Calculated properties

Formula  Space group  Functional  Shear modulus [GPa]  Young's modulus [GPa]  Poisson ratio  Density [g/cm³]  Hydrostatic bulk modulus [GPa]  Universal anisotropy index
CrFeRh  I4mm  r²SCAN  71.4  187  0.31  8.71  161  2.4
Ta2Eu4Na2K2O13  C2/c  r²SCAN  45.5  117  0.28  6.32  87.6  0.44